Calculated properties

Compound; Symmetry; Case; Functional; Ionization energy [eV]
tetragonal Ruddlesden-Popper Sr3Hf2O7; I4/mmm, #139; (101) surface, outermost layer a half-occupied layer of Sr, subsurface O, Sr and O, from the bulk band edges; r²SCAN; 4.4